Simulation summary

| formula | system | functional | remark | result |
|---|---|---|---|---|
| aniline adsorbed on amorphous Al2O3 with 7.2 OH per nm² | not dissociated, surface concentration 0.90E14 cm-2 | rev-vdW-DF2//r2SCAN+rVV10 | not checked against measurements; one small patch, and a learned potential made the glass; the surface is metastable, as it has a lower form | E$_{ads}$ (negative for stable adsorption) -1.32 eV |
| Si(NMe2)4 adsorbed on bare Cu(111) | coverage 1.14 per nm², intact | r2SCAN+rVV10 | this method missed its lab check | E$_{ads}$ (negative for stable adsorption) -1.03 eV |
| CO$_{2}$ on a Si$_{0.5}$Ge$_{0.5}$(100) slab with Si-bound OH and Ge-bound H on each dimer, on alternating sides of the row | not dissociated, surface concentration 0.82E14 cm-2 | RPBE-D3//r2SCAN+rVV10 | not checked against measurements; one random arrangement of the alloy; at best metastable, as a reacted form is lower in r2SCAN+rVV10 | E$_{ads}$ (negative for stable adsorption) -0.27 eV |
| SiCl$_{3}$F adsorbate on the Co/Si-terminated CoSi(100) facet | - | optB88-vdW//rev-vdW-DF2 | the same calculation in rev-vdW-DF2 missed its lab check | adsorption energy (negative values indicate binding) -0.67 eV; formation energy referenced to gas-phase HF, SiH$_{4}$, HCl and H$_{2}$ -4.44 eV |
| acetic acid adsorbed on Si(111), with one CH3 on each top Si atom | coverage 0.87 per nm², intact | r2SCAN+rVV10 | not checked against measurements | E$_{ads}$ (negative for stable adsorption) -0.28 eV |
| O3 adsorbed on Ir(111) precovered with 3.1 acac per nm² | 1.61 nm² cell, acac: acetylacetonate | optB88-vdW//rev-vdW-DF2 | the same calculation in rev-vdW-DF2 missed its lab check on clean surfaces; the layer rearranges into a higher form than its reference, and a lower one may exist; an adsorbed state may be short-lived; it may split as it lands; the layer has a lower arrangement that the search missed; the search may have missed a lower arrangement of the layer | adsorption energy (negative values indicate binding) -2.76 eV |
| B$_{2}$H$_{6}$ on 4H-SiC(0001) terminated by one H atom per surface Si atom | not dissociated, surface concentration 1.02E14 cm-2 | ωB97M-V//r2SCAN+rVV10 | not checked against measurements | E$_{ads}$ (negative for stable adsorption) -0.21 eV |
| HCl on bare θ-phase TaN(0001) terminating in Ta | not dissociated, surface concentration 1.12E14 cm-2 | rev-vdW-DF2 | the same calculation in r2SCAN+rVV10 missed its lab check; the surface is metastable, as it has a lower form; at best metastable, as a reacted form is lower in r2SCAN+rVV10 | E$_{ads}$ (negative for stable adsorption) -0.32 eV |
| (2,4-dimethylpentadienyl)(ethylcyclopentadienyl)ruthenium adsorbed on hydroxylated monoclinic HfO2(-111), with 2.3 terminal OH and 2.3 bridging OH per nm² | not dissociated, surface concentration 0.76E14 cm-2 | ωB97M-V//r2SCAN+rVV10 | not checked against measurements | E$_{ads}$ (negative for stable adsorption) -1.27 eV |
| SiMe3Cl adsorbed on amorphous InGaZnO4 with 6.9 OH per nm² | not dissociated, surface concentration 0.86E14 cm-2 | HSE06-D3//r2SCAN+rVV10 | not checked against measurements; partly dissociated, with a bond stretched by over 18%; one small patch, and a learned potential made the glass; the surface is metastable, as it has a lower form; at best metastable, as a reacted form is lower in r2SCAN+rVV10 | E$_{ads}$ (negative for stable adsorption) -0.84 eV |
| β-Si$_{3}$N$_{4}$(0001) with 6.0 F and 6.0 NH per nm² and adsorbed MoF$_{6}$ | not dissociated, surface concentration 0.67E14 cm-2 | r2SCAN+rVV10 | not checked against measurements; the gap nearly closes, so it's sensitive to the cell and method | E$_{ads}$ (negative for stable adsorption) -0.40 eV |
| BH3 adsorbed on bare Co(0001) | coverage 1.19 per nm², intact | RPBE | the same calculation in r2SCAN+rVV10 missed its lab check; counts from the monomer, though the vapour can be largely dimers | E$_{ads}$ (negative for stable adsorption) -1.74 eV |
| Ru(PhEt)(chd) adsorbed on Ru(0001) precovered with 7.5 NH per nm² | 1.59 nm² cell, PhEt: ethylbenzene, chd: 1,3-cyclohexadiene | rev-vdW-DF2 | this method missed its lab check on clean surfaces | adsorption energy (negative values indicate binding) -0.98 eV |
| Ta(NMe2)5 adsorbed on hydroxylated anatase TiO2(001), with 4.7 terminal OH per nm² | coverage 0.78 per nm², intact | r2SCAN+rVV10 | not checked against measurements; the gap nearly closes, so it's sensitive to the cell and method; the real surface's reconstruction is left out; at best metastable, as a reacted form is lower in r2SCAN+rVV10 | E$_{ads}$ (negative for stable adsorption) -0.91 eV |
| HCl adsorbed on Si-terminated tetragonal MoSi2(112) precovered with 14.5 O per nm² | 1.24 nm² cell | RPBE//rev-vdW-DF2 | the same calculation in rev-vdW-DF2 missed its lab check on clean surfaces; the surface itself rearranges; the layer has a lower arrangement that the search missed; may include a further rebuilding of the surface | adsorption energy (negative values indicate binding) 0.03 eV; ΔΔE_ads vs. clean surface (positive = weaker binding) 0.02 eV |
| methanol on the bare MgO(100) surface | not dissociated, surface concentration 0.71E14 cm-2 | HSE06-D3//r2SCAN+rVV10 | - | E$_{ads}$ (negative for stable adsorption) -0.76 eV |
| NH$_{2}$/CoSi$_{2}$(111), clean surface, Si-Co-Si trilayer termination | not dissociated, surface concentration 0.91E14 cm-2 | rev-vdW-DF2 | not checked against measurements | E$_{ads}$ (negative for stable adsorption) -3.58 eV |
| TaCl$_{5}$ adsorbed on the α-cristobalite SiO$_{2}$ (101) surface (4.9 single silanols nm⁻²) | not dissociated, surface concentration 0.61E14 cm-2 | ωB97M-V//r2SCAN+rVV10 | the same calculation in r2SCAN+rVV10 missed its lab check | E$_{ads}$ (negative for stable adsorption) -1.21 eV |
| N$_{2}$ adsorbate on a bare germanium (100) substrate, p(2×2) buckled-dimer surface | not dissociated, surface concentration 0.78E14 cm-2 | ωB97M-V//r2SCAN+rVV10 | the same calculation in r2SCAN+rVV10 missed its lab check | E$_{ads}$ (negative for stable adsorption) -0.18 eV |
| HCHO adsorbate on the Al/Co-terminated CoAl(110) facet | - | r2SCAN+rVV10//rev-vdW-DF2 | the same calculation in rev-vdW-DF2 missed its lab check; the slab's lower magnetic state isn't used | adsorption energy (negative values indicate binding) -2.10 eV; E$_{form}$ (ref. CH$_{4}$(g), H$_{2}$O(g), H$_{2}$(g)) 0.51 eV |
| GaEt3 adsorbed on bare bixbyite In2O3(111) | not dissociated, surface concentration 0.56E14 cm-2 | HSE06-D3//r2SCAN+rVV10 | not checked against measurements | E$_{ads}$ (negative for stable adsorption) -1.93 eV |
| Al(CH3)3 adsorbed on Mo(110) precovered with 10.7 F per nm² | 1.12 nm² cell | rev-vdW-DF2 | this method missed its lab check on clean surfaces; the layer rearranges into a higher form than its reference, and a lower one may exist; the layer has a lower arrangement that the search missed | adsorption energy (negative values indicate binding) -1.58 eV |
| BF$_{3}$ on an AlN(0001) slab with NH$_{2}$ on three out of four top Al atoms and NH$_{3}$ on the others | not dissociated, surface concentration 1.00E14 cm-2 | HSE06-D3//r2SCAN+rVV10 | not checked against measurements; the slab has an unscreened polarization field | E$_{ads}$ (negative for stable adsorption) -1.11 eV |
| HCOOH adsorbed on freestanding graphene | not dissociated, surface concentration 0.77E14 cm-2 | rev-vdW-DF2//r2SCAN+rVV10 | - | E$_{ads}$ (negative for stable adsorption) -0.22 eV |
| Al(CH$_{3}$CH(CH$_{2}$)CH$_{3}$)2F adsorbed on the Al-terminated γ-TiAl(110) surface | - | rev-vdW-DF2 | this method missed its lab check | adsorption energy (negative values indicate binding) -1.71 eV; formation energy relative to Al(s), CH$_{4}$(g), HF(g) and H$_{2}$(g) 2.09 eV |
| CF adsorbed on bare TiN(100) | coverage 0.86 per nm², intact | r2SCAN+rVV10 | this method missed its lab check; at best metastable, as a reacted form is lower in r2SCAN+rVV10 | E$_{ads}$ (negative for stable adsorption) -3.50 eV |
| BCl$_{3}$ adsorbate on a clean GaAs(110) substrate | not dissociated, surface concentration 0.74E14 cm-2 | ωB97M-V//r2SCAN+rVV10 | the same calculation in r2SCAN+rVV10 missed its lab check | E$_{ads}$ (negative for stable adsorption) -1.13 eV |
| H$_{2}$O adsorbed on hydroxylated hexagonal La$_{2}$O$_{3}$(0001) with 10.0 OH per nm² | not dissociated, surface concentration 0.83E14 cm-2 | rev-vdW-DF2//r2SCAN+rVV10 | not checked against measurements; one of several forms of this termination; the surface is metastable, as it has a lower form | E$_{ads}$ (negative for stable adsorption) -0.85 eV |
| H$_{2}$O adsorbed on Pt(111)-(2×2)-O with 0.25 ML O in fcc hollows | not dissociated, surface concentration 0.94E14 cm-2 | RPBE | not checked against measurements | E$_{ads}$ (negative for stable adsorption) -0.09 eV |
| SiH$_{3}$F adsorbate on the Ni/Si-terminated NiSi(111) facet | - | rev-vdW-DF2 | this method missed its lab check | adsorption energy (negative values indicate binding) -0.31 eV; E$_{form}$ (ref. HF(g), SiH$_{4}$(g), H$_{2}$(g)) -1.41 eV |
| TMA on the clean Ta(110) surface | not dissociated, surface concentration 0.81E14 cm-2 | RPA@PBEsol//r2SCAN+rVV10 | not checked against measurements; counts from the monomer, though the vapour can be largely dimers; at best metastable, as a reacted form is lower in r2SCAN+rVV10 | E$_{ads}$ (negative for stable adsorption) -1.48 eV |
| BuSH adsorbed on amorphous Si2N2O with 1.7 NH2, 3.4 OH and 3.4 NH per nm² | not dissociated, surface concentration 0.85E14 cm-2 | HSE06-D3//r2SCAN+rVV10 | not checked against measurements; one small patch, and a learned potential made the glass; the surface is metastable, as it has a lower form | E$_{ads}$ (negative for stable adsorption) -0.78 eV |